DFT results

## SnRhTe (space group P2₁/c, No. 14)
PET-OMAD-S+D3(BJ) (machine-learned potential) results
E_f: -0.55 eV atom⁻¹

## Zr6CoGa2 (space group P-62m), Ta substituting for Zr (14-fold site), 16.7% Ta
WC results
average DOS within approximately ±0.4 eV of the Fermi level: 1.039 states/eV per atom

## Mn₂WTa₃ (space group P4/mmm, No. 123), (110) slab, slab thickness = 8.7 Å
r2SCAN+rVV10 results
E_vac − EF: 4.86 eV

## W₃NbCN₃ (space group P6̄m2, No. 187)
vdW-DF3-opt1 results
average DOS within approximately ±0.4 eV of the Fermi level: 0.354 states/eV per atom

## Ag₃Au₁₂Pd (space group P4/mmm, No. 123)
DFT-r2SCAN results
average DOS within approximately ±0.4 eV of the Fermi level: 0.295 states/eV per atom

## Fe₂Ti₄As₃, film, in (010) orientation,, approximately 11 Å in thickness, {10-10}-oriented in the parent hexagonal frame, zirconium in place of the outermost titanium
DFT-HSE06 results
calculated band gap Eg: 0.00 eV

## Al₅Ag₃ (space group P4mm, No. 99), Pb_{Al} (site 5 of 5), site fraction 1/20
r2SCAN+rVV10 results
substitution energy: 1.47 eV

## Ti8Al (space group I4/mmm), (001) surface, 5.9 Å film
HSE03 results
E_vac − EF: 3.81 eV

## Zn₂Ag₂Sr₃P₄ (space group P3̄m1, No. 164), Sb_{P} (3-fold site), site fraction 1/12
DFT-r2SCAN results
substitution energy: 0.67 eV

## chalcopyrite AlAgTe₂, Ga_{Al}, site fraction 1/8
DFT-HSE06 results
substitution energy: 0.39 eV

## Pd₈PtAs₂ (space group P1̄, No. 2), neutral Vac_{Pd} (next to 3 As, 8 Pd and 2 Pt), supercell size: 33 atoms, reference: pure elements
SOGGA results
remark: doubtful: it includes the strain energy of another functional's geometry
formation enthalpy: 1.31 eV

## Ni₄Pt₅Co₄ (space group I4/m, No. 87), (101) slab, slab thickness = 10.2 Å
DFT-r2SCAN results
E_vac − EF: 4.77 eV

## Zr₄S₂Se₅Te (space group P3m1, No. 156), O_{S} (site 1 of 2), site fraction 1/6
N12 results
remark: doubtful: it includes the strain energy of another functional's geometry
substitution energy: -2.40 eV

## VN (space group I4₁md, No. 109), (110) slab, slab thickness = 4.7 Å
PBEsol+DMFT results
calculated band gap Eg: 0.00 eV
measured: bulk VN (NaCl type, Fm-3m): band gap = 0 eV (a metal, no gap)

## Sb₂Se₂Te (space group R3m, No. 160), Si_{Te}, doped with 25% silicon
r2SCAN+D3(BJ) results
lattice parameter a: 4.068 angstrom
length of lattice vector c: 29.04 angstrom
average distance from the dopant site to its 3 nearest neighbors: 2.658 angstrom
change in average atomic volume: -3.813 %

## TiNaCs₂Cl₆ (space group Fm3̄m, No. 225), (110) slab, slab thickness = 14.6 Å
DFT-r2SCAN results
electron affinity χ: 4.28 eV

## AuAsO₄ (space group I4̄, No. 82)
MACE-MPA-0 (machine-learned potential) results
E_f: -0.81 eV atom⁻¹

## AgAu₂Mg₂ (space group P4/mbm, No. 127), neutral Mg_{Ag}, supercell size: 30 atoms, reference: pure elements
DFT-HSE06 results
remark: doubtful: it includes the strain energy of another functional's geometry
formation enthalpy: -0.64 eV

## Ni5GeAs (space group P4/mmm), neutral Ni vacancy (10-fold site), 28-atom cell
DFT-PBEsol results
average DOS within approximately ±0.4 eV of the Fermi level: 0.540 states/eV per atom

## HfMnIr2 (space group Fm-3m), (110) surface, 4.4 Å film
DFT-r2SCAN results
average DOS within approximately ±0.2 eV of the Fermi level: 0.556 states/eV per atom
spin polarisation in the vicinity of the Fermi level: 24.04 %
largest local spin magnetic moment μ_spin: 4.213 Bohr magnetons

## InCuAg₄ (space group P3m1, No. 156)
DFT-r2SCAN results
lattice parameter a: 2.972 angstrom
length of lattice vector c: 13.62 angstrom
density: 9.718 g/cm3
⟨dNN⟩: 2.793 angstrom
shortest nearest-neighbor distance: 2.674 angstrom

## VCr8 (space group I4/mmm), (100) surface, 17.0 Å film
DFT-r2SCAN results
remark: doubtful: a missing or small moment may come from starting with too little spin, or none
E_vac − EF: 4.33 eV

## BiMnCsCl₆ (space group P312, No. 149), neutral Csᵢ, 27-site supercell
DFT-HSE06 results
calculated width of the largest electronic gap close to EF: 2.475 eV
calculated ε(lowest unoccupied) − ε(highest occupied): 1.700 eV
net spin magnetisation per cell: 14 Bohr magnetons
largest local spin magnetic moment μ_spin: 4.535 Bohr magnetons

## InTi₂ScC (space group P4/mmm, No. 123)
r2SCAN-L results
average DOS within approximately ±0.4 eV of the Fermi level: 0.699 states/eV per atom

## Cu₂RhTa (space group I4̄m2, No. 119)
DFT-PBEsol results
average DOS within approximately ±0.4 eV of the Fermi level: 0.566 states/eV per atom

## SbPS4 (space group C2221), Si substituting for Sb, 1 in 8
DFT (LDA) results
calculated width of the largest electronic gap close to EF: 1.386 eV
calculated ε(lowest unoccupied) − ε(highest occupied): 0.000 eV

## SnIn₇Pt₄Rh₂ (space group Pm, No. 6)
vdW-DF2 results
remark: doubtful: it includes the strain energy of another functional's geometry
E_f: -0.22 eV atom⁻¹

## Ge5Si4C (space group R3m)
PET-OMat-S (machine-learned potential) results
lowest zone-center optical phonon frequency (negative if imaginary): 53.28 cm⁻¹

## BaHfS3 (space group Cmmm), Nb substituting for Hf, 1 in 6
DFT-PBEsol results
remark: doubtful
net spin magnetisation per cell: 0.341 Bohr magnetons
largest local spin magnetic moment μ_spin: 0.126 Bohr magnetons

## BaPdInSn2, (100) film, about 10 Å thick (on the ordered crystal's own axes), with Al for the outermost In
DFT (LDA) results
E_vac − EF: 3.50 eV

## Cs2HOCl, (010) film, about 9 Å thick (on the ordered crystal's own axes), with Tl for the outermost Cs
DFT-PBEsol results
electron affinity χ: 1.09 eV

## post-perovskite RhCaO₃
r2SCAN-L results
total magnetic moment per atom: 0.20 μ_B/atom